Sc4As3Se (Cmmm), (010) surface / r²SCAN (remark: on the ScAs side of (010), N next to Sc, H to As and Sc) / r2SCAN NH3* dissociation barrier: 1.69 eV / activation barrier Ea for dissociative adsorption of NH3(g) calculated with the r2SCAN functional: 0.64 eV / NH3 dissociation TS energy (r2SCAN): 0.64 eV
orthorhombic barium titanate, wavelength: 589 / HSE06 with independent particles, at long wavelengths / zero-frequency refractive index n(0) from HSE06 bands in the IPA: 2.14 / HSE06 independent-particle birefringence in the long-wavelength limit: 0.067; vs measured: refractive index = 2.395 (orthorhombic, at 589 nm, least principal value), size of the birefringence = 0.115 (orthorhombic, single crystal, 273 K, n_a - n_b, orthorhombic axes, a polar)
Rb3CuO2 (P21/c) / TASK / theoretical energy difference ΔEg between the smallest direct and fundamental band gaps in TASK: 0.01 eV
Ca3Rh4Sn4 (No. 217) / r²SCAN / volume per atom: 23 Å³/atom
LaLuO3 (lanthanum lutetium oxide) (No. 62) / a search for hops corrected in HSE06 (with a learned potential, which alone relaxed some or all structures) / Em (H_i, 3D, HSE06): 0.73 eV
LaNi12B6 (No. 36) / r²SCAN / modulus of rigidity: 101 GPa / Young's modulus: 261 GPa
Rb4CuSi2O7 (P-1) / r²SCAN / largest site-resolved magnetic moment: 0.62 μ_B / magnetization: 0.00 T / E(lowest non-FM order) − E(FM): -1 meV per magnetic atom
Y2Ni12P7 (P-6), (21-31) surface, no spin / r²SCAN / γ_surf: 1.5 J/m^2